Computed values

crystal, case, theory, remark, adsorption energy of the reacted state relative to the gas-phase molecule (negative if exothermic) [eV]
HBr on aminated m-HfO2(001) (3.8 bridging NH2 and 3.8 bridging OH per nm²), "coverage 0.95 per nm², reacted: split into Br (on Hf) and H (on O), 1 Br-H bond opened", rev-vdW-DF2//r²SCAN+rVV10, "not checked against measurements; the surface is metastable, as it has a lower form; other products may be lower", -1.27
"AlMe2Cl adsorbed on fluorinated bixbyite In2O3(111), with 3.4 bridging F per nm²", "coverage 0.56 per nm², reacted: split into AlC2H6 (on F and O) and Cl (on In), 1 Al-Cl bond opened", rev-vdW-DF2//r²SCAN+rVV10, "not checked against measurements; counts from the monomer, though the vapour can be largely dimers; other products may be lower", -2.15
O3 on 4H-SiC(0001) terminated by one H atom per surface Si atom, "coverage 1.02 per nm², reacted: split into OH (with H from the surface, on Si) and O2H (with H from the surface, on Si), 1 O-O bond opened", ωB97M-V//r²SCAN+rVV10, not checked against measurements; other products may be lower, -8.16
MoO2Cl2/β-Ga2O3(010) (clean surface), "coverage 0.73 per nm², reacted: split into MoO2Cl (on Ga and O) and Cl (on Ga), 1 Mo-Cl bond opened", RPBE-D3//r²SCAN+rVV10, "not checked against measurements; the surface is metastable, as it has a lower form; other products may be lower", -3.55
BCl3 on a-SiO2 with 4.1 F per nm², "coverage 0.69 per nm², reacted: split into BCl2 (on O) and Cl (on Si), 1 B-Cl bond opened", rev-vdW-DF2//r²SCAN+rVV10, "not checked against measurements; one small patch, and a learned potential made the glass; the surface is metastable, as it has a lower form; other products may be lower", -1.20
AlMe2(OiPr) adsorbed on bare Rh(111), "coverage 1.01 per nm², reacted: split into AlC4H10O (on Rh) and CH3 (on Rh), 1 Al-C bond opened", r²SCAN+rVV10, "this method missed its lab check; counts from the monomer, though the vapour can be largely dimers; other products may be lower", -2.92
"SiCl4 adsorption complex on hydroxylated wz-ZnO(10-10) (3.0 terminal OH/nm², 3.0 bridging OH/nm², 3.0 H2O/nm²)", "coverage 0.75 per nm², reacted: split into SiOHCl3 (with OH from the surface, unbound) and Cl (on Zn), 1 Si-Cl bond opened", r²SCAN+rVV10, not checked against measurements; other products may be lower, -1.76
"AlMe3 adsorbed on Si(100)-(2×1), with one OH and one H on each dimer, and every OH on the same side of the row", "coverage 0.85 per nm², reacted: split into AlC2H7O (with OH from the surface, on O) and CH3 (on Si), 1 Al-C bond opened", ωB97M-V//r²SCAN+rVV10, "not checked against measurements; counts from the monomer, though the vapour can be largely dimers; other products may be lower", -2.00
GeH4 adsorbed on bare rutile-phase SnO2(110), "coverage 0.78 per nm², reacted: split into GeH3 (on O) and H (on O), 1 Ge-H bond opened", rev-vdW-DF2//r²SCAN+rVV10, "not checked against measurements; electrons probably enter the slab's conduction band, so it's sensitive to the cell and method; depends on the slab's thickness; other products may be lower", -2.74
NF3 adsorbed on the clean Mo(110) surface, "coverage 0.89 per nm², reacted: split into N (on Mo) and 3 × F (on Mo), 3 F-N bonds opened", vdW-DF2, the same calculation in r2SCAN+rVV10 missed its lab check; other products may be lower, -12.18
CHF3/β-Si3N4(0001) (clean surface), "coverage 0.67 per nm², reacted: split into CHF (on N) and 2 × F (on Si), 2 C-F bonds opened", RPBE-D3//r²SCAN+rVV10, "not checked against measurements; the surface is metastable, as it has a lower form; other products may be lower", -4.69
B2H6 adsorbate on a hydroxylated Y2O3(111) surface (bixbyite structure) with a bridging OH coverage of 3.1 per nm², "coverage 0.52 per nm², reacted: split into BH4 (on Y) and BH2 (on O), 2 B-H bonds opened", r²SCAN+rVV10, not checked against measurements; other products may be lower, -2.52
SOCl2 adsorbed on the clean Ir(111) surface, "coverage 0.98 per nm², reacted: split into SO (on Ir) and 2 × Cl (on Ir), 2 S-Cl bonds opened", rev-vdW-DF2, the same calculation in r2SCAN+rVV10 missed its lab check, -4.32
"SiI4 adsorbed on bare Ge(100), with buckled dimers (p(2×2))", "coverage 0.78 per nm², reacted: split into SiI2 (on Ge) and 2 × I (on Ge), 2 I-Si bonds opened", RPBE-D3//r²SCAN+rVV10, the same calculation in r2SCAN+rVV10 missed its lab check; other products may be lower, -2.56
Pt(MeCp)Me3 adsorbed on bare Ru(0001), "coverage 0.99 per nm², reacted: split into PtC2H6 (on Ru), C6H7 (on Ru) and CH3 (on Ru), 6 Pt-C bonds opened", vdW-DF2, the same calculation in r2SCAN+rVV10 missed its lab check; other products may be lower, -2.92
SiCl2 adsorbed on bare RuAl(110), "coverage 1.00 per nm², reacted: split into SiCl (on Al and Ru) and Cl (on Al and Ru), 1 Si-Cl bond opened", vdW-DF2, the same calculation in r2SCAN+rVV10 missed its lab check; other products may be lower, -2.67